DFT results

[r2SCAN+rVV10] Pca21 HfO2 (210) on a P-6m2 WN (0001) substrate (remark: this method missed its lab check): out-of-plane static εr of the film = 19.3
[r2SCAN+rVV10] P42/nmc ZrO2 (001) on a Pnma NiSi (001) substrate (remark: this method missed its lab check): out-of-plane static εr of the film = 18.0
[r2SCAN+rVV10] Pnma LaYO3(100) on Fm-3m Ag(110) (remark: this method missed its lab check): out-of-plane static εr of the film = 27.2
[r2SCAN+rVV10] P21/c La2SiO5(010) on Fm-3m Ir(111) (remark: this method missed its lab check): out-of-plane static εr of the film = 14.8
[r2SCAN+rVV10] P-3m1 La2O3 (0001) on a Fm-3m TiN (100) substrate (remark: this method missed its lab check): out-of-plane static εr of the film = 25.5
[r2SCAN+rVV10] P3221 SiO2 (10-10) on a Fm-3m NiSi2 (110) substrate (remark: this method missed its lab check): out-of-plane static εr of the film = 4.59
[r2SCAN+rVV10] Fm-3m MgO(100) on Fm-3m Cu(111) (remark: this method missed its lab check): out-of-plane static εr of the film = 9.81
[r2SCAN+rVV10] F-43m BN (110) on a Fm-3m Rh (110) substrate (remark: this method missed its lab check): out-of-plane static εr of the film = 7.13